Simulation summary

monoclinic C8H8CoN4O2S2 (space group P21/c, #14), (010)-oriented surface, top layer H, then H and C | r2SCAN+rVV10 | Δz of surface H (positive away from the slab center) 0.01 Å
orthorhombic ZrRhZn (space group Cmcm, #63), (010)-oriented surface, top layer half a plane of Zn, then Rh | r2SCAN meta-GGA | Δz of surface Zn (positive away from the slab center) -0.03 Å
orthorhombic Ni2RhS4 (space group Imma, #74), (101)-oriented surface, top layer half a plane of Ni, then Ni and 3 S | r2SCAN meta-GGA | Δz of surface Ni (positive away from the slab center) -0.29 Å
beta-caesium tin iodide, (100)-oriented surface, top layer I, then CsSnI | r2SCAN+rVV10 | Δz of surface I (positive away from the slab center) -0.09 Å
Co4Ga3Al (space group P4/mmm), (001) surface, ending in half a plane of Ga over Co, Ga, Co and Al | r2SCAN meta-GGA | Δz of surface Ga (positive away from the slab center) -0.16 Å
rhombohedral LiErSe2 (space group R-3m, #166), (10-17)-oriented surface, top layer half a plane of Li, then Se | r2SCAN meta-GGA | Δz of surface Li (positive away from the slab center) -0.43 Å
orthorhombic YVB4 (space group Pbam, #55), (100)-oriented surface, top layer B (out of YVB2), then B, YVB (out of YVB2) and B | r2SCAN meta-GGA | Δz of surface B (positive away from the slab center) -0.25 Å
monoclinic silver fluorophosphate (space group C2/c, #15), (100)-oriented surface, top layer O (out of OF), then P, O, F (out of OF) and Ag | r2SCAN meta-GGA | Δz of surface O (positive away from the slab center) -0.83 Å
triclinic C14H20CoCuN4O12 (space group P-1, #2), (10-2)-oriented surface, top layer half a plane of H2O2, then H | r2SCAN+rVV10 | Δz of surface H (positive away from the slab center) -0.09 Å | Δz of surface O (positive away from the slab center) -0.06 Å
m-tantalum trisulphide, (10-1)-oriented surface, top layer S, then 2 S | r2SCAN+rVV10 | Δz of surface S (positive away from the slab center) 0.04 Å
NiIrF6 (space group P-31c), (0001) surface, ending in half a plane of Ni over 3 F | r2SCAN meta-GGA | Δz of surface Ni (positive away from the slab center) -2.10 Å
orthorhombic Ir4ZnB3 (space group Pmmm, #47), (001)-oriented surface, top layer half a plane of Zn, then Ir, B and Ir | r2SCAN meta-GGA | Δz of surface Zn (positive away from the slab center) -0.28 Å
orthorhombic Al2HfO5 (space group Cmcm, #63), (010)-oriented surface, top layer 2 O, then 2 Al | r2SCAN meta-GGA | Δz of surface O (positive away from the slab center) 0.02 Å
half-Heusler YNiBi, (100)-oriented surface, top layer half a plane of Ni, then YBi | r2SCAN meta-GGA | Δz of surface Ni (positive away from the slab center) -0.49 Å
monoclinic SnGeS3 (space group P21/c, #14), (100)-oriented surface, top layer S, then Ge | r2SCAN+rVV10 | Δz of surface S (positive away from the slab center) 0.10 Å
rock-salt yttrium monobismuthide, (111)-oriented surface, top layer half a plane of Y, then Bi | r2SCAN+rVV10 | Δz of surface Y (positive away from the slab center) -0.60 Å